Simulation summary

With HISS, we obtain for orthorhombic Cu1 Ni2 Ti1 [Pmmn] a density of electronic states g(E) within roughly 0.4 eV on either side of the Fermi level of 0.348 states/eV per atom.
With PBEsol, we obtain for orthorhombic ordered Mo0.5W0.5Co2Ni [Cmmm] a density of electronic states g(E) within roughly 0.4 eV on either side of the Fermi level of 1.182 states/eV per atom, a G_VRH of 132.6 GPa, a Hill-averaged Young's modulus of 344.8 GPa, a highest Gamma-point phonon wavenumber of the calculated cell of 273.5 cm-1, an energy of mixing ΔE_mix (reference states: WCo2Ni and MoCo2Ni, both in space group I4/mmm) of -0.022 meV atom⁻¹ and a Voigt-Reuss-Hill Poisson ratio ν_VRH of 0.301.
Calculations on tetragonal Cu8 Sn1 [I4/mmm] with HSE06 yield a density of electronic states g(E) within roughly 0.4 eV on either side of the Fermi level of 0.227 states/eV per atom.
Calculations on beta-Hg with HSE06 (remark: doubtful) yield a density of electronic states g(E) within roughly 0.4 eV on either side of the Fermi level of 0.187 states/eV per atom.
Calculations on Mg3TlInGa3 [C2] with r2SCAN yield a density of electronic states g(E) within roughly 0.4 eV on either side of the Fermi level of 0.348 states/eV per atom.
Calculations on tetragonal Co1 Fe1 Ni2 Pt4 [I4/mmm] with rVV10 yield a density of electronic states g(E) within roughly 0.4 eV on either side of the Fermi level of 1.177 states/eV per atom, a spin polarisation near the Fermi level of -50.38 % and a maximum local spin moment of 3.029 μ_B.
Calculations on Sb(Bi) in orthorhombic Bi1 Ni2 Sc4 Zr1 [Fmmm] (1 in 4) with optB86b-vdW yield a density of electronic states g(E) within roughly 0.4 eV on either side of the Fermi level of 1.117 states/eV per atom.
Calculations on neutral In(Ga) in tetragonal ordered Hf2In0.5Ga0.5 [P4/mcc] (24-atom cell) with optB88-vdW yield a density of electronic states g(E) within roughly 0.4 eV on either side of the Fermi level of 1.026 states/eV per atom.
With r²SCAN+D3(BJ), we obtain for monoclinic C1 La6 N2 O3 [C2/m] a density of electronic states g(E) within roughly 0.4 eV on either side of the Fermi level of 0.244 states/eV per atom.
Calculations on neutral Vac(Zr) (next to 4 In and 8 Zr) in tetragonal Hf1 In1 Zr6 [P4/mmm] (32-atom cell) with r²SCAN+SOC yield a density of electronic states g(E) within roughly 0.4 eV on either side of the Fermi level of 1.140 states/eV per atom.
With LDA, we obtain for neutral Ge(i) in tetragonal ordered La4Ge2.5Sn0.5 [I-4] (28-atom cell) a density of electronic states g(E) within roughly 0.4 eV on either side of the Fermi level of 0.630 states/eV per atom.
With r²SCAN+SOC, we obtain for Hf(Mo) (next to 4 Mo and 12 Ru) in rhombohedral Mo3 Ru7 Ti3 [R3m] (1 in 12) a density of electronic states g(E) within roughly 0.4 eV on either side of the Fermi level of 1.112 states/eV per atom.